Calculated properties

* AsBa4Sb3 in P1: vdW-DF-cx N(E) within ~0.4 eV of EF 0.254 states/eV per atom
* Br5InSn2 in Fmmm, Zn(In), 1-in-4 replacement: PBEsol (remark: doubtful: the cell's symmetry or starting geometry may have kept it from a lower structure) calculated max. energy gap near EF 0.956 eV, calculated HOMO-LUMO energy gap ΔEHL 0.261 eV
* BaCaAs2 in P-6m2: BEEF-vdW GH 22.42 GPa, E_Hill 56.01 GPa, elastic modulus C11 66.82 GPa, elastic modulus C12 28.23 GPa, elastic modulus C13 18.47 GPa, elastic modulus C33 70.85 GPa
* DyHg in Pm-3m, (110) surface, 7.8 Å film: PBEsol net magnetization 2.36 μB/atom
* IrO2 in Pa-3: r²SCAN lattice parameter a 4.881 Å
* Au3CuIn2 in P4mm, Al(In) (next to 6 Au and 4 Cu), 1-in-8 replacement: r²SCAN N(E) within ~0.4 eV of EF 0.318 states/eV per atom
* SbScV, (001) film, thickness ≈ 13 Å, indices referred to the ordered cell, Hf substituted for the outermost Sc: PBEsol N(E) within ~0.2 eV of EF 0.803 states/eV per atom, spin polarization around the Fermi energy 2.81 %, largest local magnetic moment (spin contribution) 0.314 Bohr magnetons
* La4YSn3 in I4/mcm, (101) surface, 13.9 Å film: MACE-MPA-0 (machine-learned potential) specific surface energy 0.77 J m⁻²
* chalcopyrite As2CdSi, Cl(As), 1-in-16 replacement: HSE06 lattice parameter a 5.911 Å, length of lattice vector c 11.17 Å, average bond length at the dopant site (4 nearest neighbors) 2.840 Å, lattice volume change on a per-atom basis 1.607 %
* As2Ga4In3Sb5 in P1, neutral Va(Sb) (site 4 of 5), simulation box of 28 atoms: HSE06 calculated HOMO-LUMO energy gap ΔEHL 0.000 eV
* CsRbIn2O2 in Cm, (010) surface, 5.3 Å film: HSE03+SOC (remark: doubtful: the cells may differ in a second way, such as a distortion that only some of them made, so their differences needn't come from the stated change) electron affinity 1.99 eV
* AlGa4Sb5 in I-4m2: PET-OMAD-S (machine-learned potential) formation energy -0.12 eV atom⁻¹
* Pb3S2Se in Immm, (100) surface, film 10.5 angstroms in thickness: optPBE-vdW (remark: doubtful: the gap is so narrow that the bands may be crossed or inverted) calculated bandgap 0.08 eV
* KRb3Na2Ir2Br12 in Cm: HSE06 calculated bandgap 3.19 eV
* Heusler AlHfNi2 in Fm-3m, (110) surface, film 6.4 angstroms in thickness: PBEsol work function Φ 4.03 eV
* GeSi3TiZr in C2221, neutral Zr(Si) (14-fold site), simulation box of 36 atoms: r²SCAN (remark: doubtful: the result may have an error that comes from the set-up or the analysis) average nearest-neighbor outward relaxation at the defect site 0.033 Å
* GeSeTe in C2, neutral Ge vacancy, 36-atom cell: PBEsol average nearest-neighbor outward relaxation at the defect site -0.486 Å, displacement d_max of the most displaced host atom 2.196 Å
* montebrasite (AlHLiO5P), Pb(Al) (site 1 of 2), 1-in-4 replacement: HSE06 calculated max. energy gap near EF 3.942 eV, calculated HOMO-LUMO energy gap ΔEHL 1.102 eV, net spin magnetisation per cell 1 Bohr magnetons, largest local magnetic moment (spin contribution) 0.254 Bohr magnetons
* O3Ti2 in Pbcn: PBEsol+DMFT largest unscreened (instantaneous) d-shell local moment 1.328 Bohr magnetons
* Ag4BiSb in F-43m, neutral Va(Ag), simulation box of 24 atoms: r²SCAN N(E) within ~0.4 eV of EF 0.388 states/eV per atom
* Pd2Si2Sr, (100) film, ~8 Å thick: HSE06 calculated bandgap 0.00 eV
* Ba5La3S8 in R-3m, Sr substituting for Ba (site 2 of 3), 1 in 10: HSE06 (remark: doubtful: it includes the strain energy of another functional's geometry) energy of substitution -0.15 eV
* Ag17InTe12 in C2: r²SCAN N(E) within ~0.4 eV of EF 0.412 states/eV per atom
* Y2Cu3AlGa in Cm: HSE06 N(E) within ~0.4 eV of EF 0.414 states/eV per atom, ω_max(Γ) of the simulation cell 298.9 cm^-1, energy relative to the composition-weighted average of Y2Cu3Ga2 and Y2Cu3Al2 in their C2/m forms 2.365 meV/atom
* AgPd2V in Cmmm: PBEsol N(E) within ~0.4 eV of EF 0.864 states/eV per atom
* AuCu2Y4Zn in R-3m, Li(Au), 1-in-4 replacement: r²SCAN lattice parameter a 4.983 Å, length of lattice vector c 24.45 Å, average bond length at the dopant site (8 nearest neighbors) 3.092 Å, lattice volume change on a per-atom basis 0.239 %
* CsI2Li in P4/nmm, neutral I(i), simulation box of 64 atoms: PBEsol+D3(BJ) net spin magnetisation per cell 1 Bohr magnetons, largest local magnetic moment (spin contribution) 0.224 Bohr magnetons
* Cu3In2Pd4 in C2/m, (100) surface, film 8.0 angstroms in thickness: r²SCAN N(E) within ~0.2 eV of EF 0.431 states/eV per atom
* BGaLaNi3 in P-31m, neutral Ga(B), simulation box of 36 atoms: HSE06 N(E) within ~0.4 eV of EF 0.469 states/eV per atom
* CsCr5S8 in C2/m, Cl substituting for S (site 1 of 4), 12.5% Cl: HSE06 (remark: not the ground state) calculated max. energy gap near EF 0.656 eV, calculated HOMO-LUMO energy gap ΔEHL 0.000 eV, net spin magnetisation per cell 16 Bohr magnetons, largest local magnetic moment (spin contribution) 3.465 Bohr magnetons
* LaPd2Sb2Zr in P-3m1: PBEsol B0 104 GPa
* Cr23C6 in Fm-3m, Al substituting for Cr (4-fold site), 1 in 23: r²SCAN energy of substitution -0.25 eV